Calculated properties

According to PBEsol, Au substituting for Ni (next to 2 Ni and 10 Pt) in Pt13Ni3 in Amm2 (1 in 6) has a lattice constant a of 7.718 Å, a lattice constant b of 7.743 Å, a lattice constant c of 7.752 Å, a mean distance from the doped site to its 12 nearest neighbours of 2.771 Å and a change in volume per atom of 1.269 %. At the PBEsol level, the monoclinic AlIn2(001) surface in C2/c (t_film = 6.7 Å) shows a calculated band gap of 0.00 eV. According to SevenNet-0 (machine-learned potential), AuGaSe2 in P42/m (remark: without LO-TO splitting) has a highest zone-center phonon frequency of 239 cm⁻¹. According to r²SCAN+SOC, LaZn4 in Cmcm has a density of states within about 0.2 eV of the Fermi level of 0.528 states/eV per atom. According to HSE06, the monoclinic Sc6Sb3AsSe2(010) surface in C2/m (t_film = 17.7 Å) (remark: doubtful: it includes the strain energy of another functional's geometry) has a surface energy of 0.93 J/m². At the PBEsol level, monoclinic Cd3Mg3SSe5 in Cm shows a mean electron effective mass of 0.15 electron masses. At the r²SCAN+rVV10 level, the (001) surface of Ti7Mn2 in C2/m (17.9 Å film) shows a density of states within about 0.2 eV of the Fermi level of 1.087 states/eV per atom. According to HSE06, a substitutional copper impurity at the magnesium site (Cu_Mg) in wolframite-type magnesium wolframate (12.5% Cu doping) has a lattice constant a of 4.688 Å, a lattice constant b of 5.705 Å, a lattice constant c of 4.907 Å, a mean distance from the doped site to its 6 nearest neighbours of 2.099 Å and a change in volume per atom of 0.060 %. At the r2SCAN level, a neutral Se-on-Te antisite in Cd2SeTe in P-4m2 (32-atom cell) shows a mean outward shift of the defect site's first shell of neighbours of -0.134 Å and a largest shift of a host atom of 0.134 Å. According to r2SCAN, monoclinic BaLi2SiSTe2Se in Cm has a volume of 27.6 Å³ per atom. According to PET-OMat-S (machine-learned potential), rhombohedral AcCsTe2 in R-3m has an elastic constant C44 of 13.89 GPa, a Poisson's ratio (Hill average) of 0.256, a longitudinal speed of sound in a polycrystal of 2.677 km/s, a transverse speed of sound in a polycrystal of 1.532 km/s and an elastic Debye temperature of 140.5 K. At the r²SCAN+rVV10 level, monoclinic Sn4MoS10 in C2/m shows a mean spacing of the layers of 5.820 Å. According to r2SCAN, the (001) surface of Ba2TaN3 in C2/c (19.7 Å film) has an ionization potential of 3.63 eV. According to r²SCAN+SOC, Na substituting for Nb (site 2 of 2) in monoclinic NbTe2 in C2/m (1 in 9) has a density of states within about 0.4 eV of the Fermi level of 0.470 states/eV per atom. At the HSE06 level, the tetragonal NiFeTi4(110) surface in P4/mmm (t_film = 8.4 Å) (remark: doubtful: it includes the strain energy of another functional's geometry) shows a surface energy of 2.25 J/m². According to rVV10, a substitutional tin impurity at the titanium site (Sn_Ti) in trigonal MnTiTe4 in P-3m1 (site fraction 1/4) has a density of states within about 0.4 eV of the Fermi level of 0.629 states/eV per atom, a spin polarisation near the Fermi level of -8.86 % and a largest spin moment on one atom of 3.262 μB. At the HSEsol level, the tetragonal Pt2FeW(110) surface in P4/mmm (t_film = 3.8 Å) (remark: doubtful: the run may have ended in a false, metastable or unconverged electronic or spin state) shows a density of states within about 0.2 eV of the Fermi level of 0.425 states/eV per atom, a spin polarisation near the Fermi level of -21.15 % and a largest spin moment on one atom of 3.617 μB. At the r2SCAN level, the tetragonal AlGaAu2Ba(100) surface in P4/nmm (t_film = 4.6 Å) shows a surface energy of 0.74 J/m². According to r²SCAN+SOC, a neutral tungsten vacancy defect (Vac_W) (next to 4 S and 2 Te) in a sheet of W2NbS5Te (27-atom simulation cell) (remark: doubtful) has a work function of 5.24 eV. At the N12 level, monoclinic Co3Mg2O8 in C2/m shows a net magnetic moment of 0.23 μB per atom. At the PBEsol level, BaMgAg in I4/mmm shows a bulk modulus of 25 GPa. According to PET-MAD-S 1.6 (machine-learned potential), a substitutional strontium impurity at the calcium site (Sr_Ca) in tetragonal Al4Pd3Ca2Ge in P-4m2 (site fraction 1/8) has a substitution energy of 0.12 eV. According to MACE-MPA-0 (machine-learned potential), orthorhombic Al3Ni3Co in Imm2 has a volume of 12.2 Å³ per atom. According to HSE06, the tetragonal PtRh2Ru(100) surface in I4/mmm (t_film = 7.6 Å) has a density of states within about 0.2 eV of the Fermi level of 1.138 states/eV per atom. At the PBEsol level, Pb substituting for Na in NaLiS in P4/nmm (6.25% Pb) shows a net spin moment of the cell of 1 μB and a largest spin moment on one atom of 0.279 μB. At the PBEsol level, the (010) surface of MnFe5Al6 in Cmmm (12.1 Å film) shows a density of states within about 0.2 eV of the Fermi level of 0.963 states/eV per atom, a spin polarisation near the Fermi level of -17.62 % and a largest spin moment on one atom of 2.398 μB. At the r2SCAN level, the monoclinic Tl5LaS4(110) surface in C2/m (t_film = 8.1 Å) shows a calculated smallest direct gap of 1.768 eV. At the PBEsol+D3 level, a neutral arsenic vacancy defect (Vac_As) in orthorhombic InAsO4 (indium orthoarsenate) in Cmcm (supercell size: 36 atoms, reference: pure elements) (remark: doubtful: it includes the strain energy of another functional's geometry) shows a formation energy of 6.59 eV. At the LDA level, triclinic YPSe4 in P-1 (remark: doubtful) shows a hole mass (harmonic mean over directions) of 1.091 m_e. According to PET-OMat-S (machine-learned potential), ZrTiNbN3 in I4mm has a formation energy of -1.49 eV per atom. According to rSCAN, tetragonal Ni4RhCoSi6 in I4/mmm has a density of states within about 0.4 eV of the Fermi level of 0.468 states/eV per atom. At the LDA level, hexagonal Ni2Ca in P63/mmc (remark: doubtful: the average over energy may be far from the value at the Fermi level itself, and can even change the other way) shows a density of states within about 0.4 eV of the Fermi level of 0.917 states/eV per atom.